{"compound": "bare In0.5Ga0.5As(110)", "system": "surface As atom (bonded to Ga and As, and to Cl of the adsorbate; 0.1 Å above the adsorbate-free surface's top heavy atom) beside reacted ClF3 (split into Cl (on As and In), F (on Ga), F (on In) and F (on Ga and In)), coverage 0.69 per nm²", "method": "r²SCAN ΔSCF on r²SCAN+rVV10 geometries", "remark": "its lab check passed, but had no case like this; the alloy is an ordered stand-in; other products may be lower", "initial-state part of the As 3d5/2 shift (relative to the substrate's own line) [eV]": 1.24}